{"formula": "Al7BN8", "sg": "No. 8", "case": "Li dopant on a B site, atomically ordered alloy", "xc": "r2SCAN", "shortest Li–N bond length, q = +4 [Å]": 1.91, "displacement of Li from the lattice site in charge state +4 [Å]": 1.18, "shortest Li–N bond length, q = -1 [Å]": 2.01, "displacement of Li from the lattice site in charge state -1 [Å]": 0.24, "shortest Li–N bond length, q = -2 [Å]": 2.03, "displacement of Li from the lattice site in charge state -2 [Å]": 0.07}
{"formula": "amorphous In-Zn-O with In:Zn = 2:1", "case": "O atom (bonded to 2 In and 2 Zn; 3.48 Å from the defect) at two interstitial H from a split H2 (charge 0; as one H on metal and a hydroxyl; the metals nearest to either H are Zn at 1.7 Å, In at 2.1 Å, In at 2.6 Å, In at 2.8 Å and In at 2.9 Å)", "xc": "HSE06 on r2SCAN geometries", "remark": "such values missed their lab check; a learned potential made the glass", "nuclear quadrupole coupling constant C_Q of ¹⁷O [MHz]": 3.46}